1. rhombohedral Ni9Y2Mg (space group R3m), +1.5% biaxial strain parallel to (10-10): GGA-PBEsol density of states within about 0.4 eV of the Fermi level 1.038 states/eV per atom, spin polarisation near the Fermi level -16.07 %, largest spin moment on one atom 0.217 μB, energy relative to the unstrained cell 4.576 meV/atom, mean in-plane stress, positive in tension 3.527 GPa
2. trigonal PtSnTiSe6 (space group P312), at p = 4 GPa: r2SCAN+rVV10 lattice constant a 6.329 Å, lattice constant c 5.686 Å, density 7.034 g/cm³, mean distance to the nearest neighbour 2.540 Å, shortest distance from Ti to its first shell of neighbours 2.561 Å, longest distance from Ti to its first shell of neighbours 2.561 Å
3. monoclinic B5N3As2 (space group Cm): SOGGA volume 8.5 Å³/atom
4. tetragonal Ir3Si (space group I4/mcm): OFR2 computed band gap 0.00 eV